{"formula": "Ag2Al5", "sg": "R-3m", "case": "neutral Ag interstitial, 28-atom cell", "xc": "vdW-DF-cx", "density of states within about 0.4 eV of the Fermi level [states/eV per atom]": 0.332}
{"formula": "PbGeSi6C6Sn2", "sg": "No. 6", "xc": "DFT-LDA", "density of states within about 0.4 eV of the Fermi level [states/eV per atom]": 0.169}
{"formula": "Nb", "sg": "Im-3m", "xc": "DFT (PBEsol)", "remark": "doubtful", "density of states within about 0.4 eV of the Fermi level [states/eV per atom]": 1.347}
{"formula": "Si3GeSn2", "sg": "No. 156", "case": "Bi-for-Sn substitution (Bi(Sn)) (site 1 of 2), 25% Bi", "xc": "DFT-LDA", "density of states within about 0.4 eV of the Fermi level [states/eV per atom]": 0.255}
{"formula": "orthorhombic platinum silicide", "xc": "DFT (PBEsol)", "density of states within about 0.4 eV of the Fermi level [states/eV per atom]": 0.245}
{"formula": "TiZr5N6", "sg": "P-6m2", "case": "Nb substituting for Zr (site 2 of 3), 20% Nb", "xc": "r2SCAN meta-GGA", "density of states within about 0.4 eV of the Fermi level [states/eV per atom]": 0.307}
{"formula": "Ca6BiSiN2", "sg": "Fm-3m", "case": "neutral Bi-on-Si antisite, 40-atom cell", "xc": "r2SCAN+rVV10", "density of states within about 0.4 eV of the Fermi level [states/eV per atom]": 0.377}
{"formula": "RuCoNiGe6", "sg": "No. 156", "case": "As-for-Ge substitution (As(Ge)) (next to 1 Co, 6 Ge and 3 Ru), 1 in 24", "xc": "r2SCAN meta-GGA", "density of states within about 0.4 eV of the Fermi level [states/eV per atom]": 0.435}
{"formula": "InMnO3", "sg": "No. 194", "case": "Sn-for-Mn substitution (Sn(Mn)), 12.5% Sn", "xc": "DFT (PBE)", "remark": "not the ground state", "density of states within about 0.4 eV of the Fermi level [states/eV per atom]": 0.167, "spin polarisation near the Fermi level [%]": 38.65, "net spin moment of the cell [μB]": 28.11, "largest spin moment on one atom [μB]": 3.776}
{"formula": "Heusler TiCo2Sn", "sg": "Fm-3m", "case": "Ni substituting for Co, 25% Ni", "xc": "DFT (PBEsol)", "density of states within about 0.4 eV of the Fermi level [states/eV per atom]": 0.734, "net spin moment of the cell [μB]": 2.727, "largest spin moment on one atom [μB]": 1.097}
{"formula": "niobium disilicide (NbSi2)", "sg": "No. 151", "case": "Zr-for-Nb substitution (Zr(Nb)), 1 in 9", "xc": "r2SCAN meta-GGA", "density of states within about 0.4 eV of the Fermi level [states/eV per atom]": 0.286}
{"formula": "Zr2Ti3N5", "sg": "No. 166", "case": "O-for-N substitution (O(N)) (next to 6 Ti), 6.67% O", "xc": "r2SCAN meta-GGA", "density of states within about 0.4 eV of the Fermi level [states/eV per atom]": 0.383}
{"formula": "ThTc2Si2", "sg": "I4/mmm", "case": "Y substituting for Th, under +1.6% of biaxial strain in the (001) plane (on the ordered crystal's own axes), 1 in 5", "xc": "r2SCAN meta-GGA", "density of states within about 0.4 eV of the Fermi level [states/eV per atom]": 0.824}
{"formula": "Mn3Ir2Al3", "sg": "No. 187", "case": "Zn-for-Al substitution (Zn(Al)) (9-fold site), 16.7% Zn", "xc": "optB88-vdW", "density of states within about 0.4 eV of the Fermi level [states/eV per atom]": 0.539, "net spin moment of the cell [μB]": 20.44, "largest spin moment on one atom [μB]": 3.481}
{"formula": "Mg14AlBi", "sg": "P-6m2", "case": "neutral Mg vacancy (next to 2 Al and 10 Mg), 32-atom cell", "xc": "PBE+D3(BJ)", "density of states within about 0.4 eV of the Fermi level [states/eV per atom]": 0.408}
{"formula": "Co2NiCu2Al5", "sg": "P4mm", "case": "Si substituting for Al (site 1 of 5), 10% Si", "xc": "DFT (PBEsol)", "remark": "doubtful: the run may have ended in a false, metastable or unconverged electronic or spin state", "density of states within about 0.4 eV of the Fermi level [states/eV per atom]": 0.398, "spin polarisation near the Fermi level [%]": -3.87, "net spin moment of the cell [μB]": 0.675, "largest spin moment on one atom [μB]": 0.323}